DFT results

Q: What does LDA give for a (11-20) slab of Hf4InC2Sb (film thickness ~8 Å, plane indexed on the ordered lattice)?
A: The calculated band gap is 0.00 eV.